{"formula": "ordered Mg₀.₇₅Zn₀.₂₅O", "sg": "I4/mmm, tetragonal", "xc": "revPBE", "remark": "doubtful: it includes the strain energy of another functional's geometry", "formation energy per atom [eV/atom]": -2.19}
{"formula": "N-phase NaNbO₃(11-20) surface", "case": "10.8-Å-thick slab", "xc": "LDA", "ionization energy [eV]": 6.86}
{"formula": "MgO(110) surface", "sg": "Fm-3m, cubic", "case": "15.0-Å-thick slab", "experimental value": "MgO (Fm-3m): mean surface energy 1.2 J/m² (approximate)", "xc": "MS2", "remark": "doubtful: it includes the strain energy of another functional's geometry", "γ_surf [J m⁻²]": 2.40}
{"formula": "TaNbAs2O10", "sg": "P4mm", "xc": "SevenNet-0 (machine-learned potential)", "volume [Å3/atom]": 13.5}
{"formula": "ordered Si₀.₇₅Ge₀.₂₅", "sg": "Cc, monoclinic", "xc": "PBE", "volume [Å3/atom]": 19.2}
{"formula": "HgY", "sg": "Pm-3m, cubic", "case": "neutral O at an interstitial site, 32 atoms per supercell", "xc": "PBEsol", "D(E) averaged from about 0.4 eV below to about 0.4 eV above E_F [states/eV per atom]": 0.833}
{"formula": "Ge₃Si₃VW₂", "sg": "Cm, monoclinic", "case": "Al replacing Si (next to 2 Ge, 3 Si, 2 V and 3 W), site fraction 1/9", "xc": "PBE", "D(E) averaged from about 0.4 eV below to about 0.4 eV above E_F [states/eV per atom]": 0.319}
{"formula": "NbSSe", "sg": "P63mc", "case": "sheet, 4 layers", "xc": "LDA", "remark": "doubtful", "E_vac − E_F [eV]": 5.91}
{"formula": "NaAg2", "sg": "Fd-3m", "case": "W substituting for Na, 1 in 8", "xc": "PBE", "substitution energy [eV]": 5.52}
{"formula": "InSe", "sg": "R3m", "experimental value": "band gap 1.32 eV (rhombohedral, indirect)", "xc": "PBE+D3(BJ)", "computed electronic band gap [eV]": 0.32}
{"formula": "BaPSe₃(010) surface", "sg": "P2₁/c, monoclinic", "case": "8.1-Å-thick slab", "xc": "HSE06", "remark": "doubtful: the step to a band edge, which was taken from another method's bands, may not hold here", "ionization energy [eV]": 4.59}
{"formula": "alpha-CuInSe₂(110) surface", "case": "8.2-Å-thick slab", "experimental value": "CuInSe2 (chalcopyrite, I-42d): electron affinity 4.6 eV (300 K)", "xc": "PBEsol", "electron affinity (EA) [eV]": 4.39}